Computed values

| Compound | Symmetry | System | Method | Result |
|---|---|---|---|---|
| Al$_2$SeS | - | free-standing 2D crystal | DFT (PBE) | CBM depth below vacuum 3.98 eV |
| Cd$_2$AsCl | P3m1, trigonal | -1% axial strain in the [0001] direction | DFT (PBEsol) | a 4.441 Å; c 6.689 Å; density 4.872 g/cm3; average nearest-neighbor distance 2.603 Å; shortest Cd–neighbor distance in the first coordination shell 2.537 Å; longest center-to-vertex distance in the Cd coordination polyhedron 2.768 Å |